Simulation summary

[DFT-r2SCAN] cubic VMoIrSi (No. 216): elastic stiffness C11 = 449 GPa, elastic stiffness C12 = 185 GPa, elastic stiffness C44 = 98.7 GPa
[DFT-r2SCAN] orthorhombic WCuAl₂ (No. 65): elastic stiffness C44 = 106 GPa, elastic stiffness C55 = 43.3 GPa, elastic stiffness C66 = 124 GPa
[r2SCAN+rVV10] triclinic C₂₈H₁₆Cd₂N₄O₈ (No. 2): elastic stiffness C11 = 60.2 GPa, elastic stiffness C12 = 57.3 GPa, elastic stiffness C13 = 19.4 GPa, elastic stiffness C22 = 95.9 GPa, elastic stiffness C23 = 22.9 GPa, elastic stiffness C33 = 20.7 GPa
[DFT-r2SCAN] monoclinic NdEr₃S₆ (No. 11): elastic stiffness C11 = 133 GPa, elastic stiffness C12 = 39.4 GPa, elastic stiffness C13 = 58.4 GPa, elastic stiffness C22 = 141 GPa, elastic stiffness C23 = 53.7 GPa, elastic stiffness C33 = 145 GPa
[r2SCAN+rVV10] hexagonal La₃AgGeTe₇ (No. 173): elastic stiffness C11 = 78.5 GPa, elastic stiffness C12 = 28.1 GPa, elastic stiffness C13 = 30.8 GPa, elastic stiffness C33 = 78.5 GPa, elastic stiffness C44 = 23.1 GPa
[DFT-r2SCAN] monoclinic FePd₈Au₂ (No. 12): elastic stiffness C44 = 80.1 GPa, elastic stiffness C55 = 38.7 GPa, elastic stiffness C66 = 78.6 GPa, elastic stiffness C15 = -19.8 GPa, elastic stiffness C25 = 2.2 GPa, elastic stiffness C35 = 18.1 GPa
[DFT-r2SCAN] SmGa2 (P6/mmm): elastic stiffness C11 = 191 GPa, elastic stiffness C12 = 52.2 GPa, elastic stiffness C13 = 33.8 GPa, elastic stiffness C33 = 123 GPa, elastic stiffness C44 = 61.4 GPa
[DFT-r2SCAN] hexagonal YbCuGe (No. 194): elastic stiffness C11 = 173 GPa, elastic stiffness C12 = 58.2 GPa, elastic stiffness C13 = 58.8 GPa, elastic stiffness C33 = 60.9 GPa, elastic stiffness C44 = 48.5 GPa
[DFT-r2SCAN] orthorhombic MgVO(AsO₄) (No. 19): elastic stiffness C44 = 53.3 GPa, elastic stiffness C55 = 42.5 GPa, elastic stiffness C66 = 34.1 GPa
[DFT-r2SCAN] tetragonal Y₉Mg₅Ni₄ (No. 123): elastic stiffness C11 = 70.6 GPa, elastic stiffness C12 = 43.7 GPa, elastic stiffness C13 = 43.1 GPa, elastic stiffness C33 = 86.0 GPa, elastic stiffness C44 = 33.4 GPa, elastic stiffness C66 = 23.2 GPa
[r2SCAN+U] rhombohedral ZnCr₃(SO₄)₆ (No. 146): elastic stiffness C11 = 106 GPa, elastic stiffness C12 = 22.5 GPa, elastic stiffness C13 = 44.1 GPa, elastic stiffness C33 = 102 GPa, elastic stiffness C44 = 43.6 GPa, elastic stiffness C14 = -7.3 GPa
[DFT-r2SCAN] rhombohedral PdPt₂Au (No. 166): elastic stiffness C11 = 330 GPa, elastic stiffness C12 = 172 GPa, elastic stiffness C13 = 167 GPa, elastic stiffness C33 = 290 GPa, elastic stiffness C44 = 32.9 GPa, elastic stiffness C14 = 10.6 GPa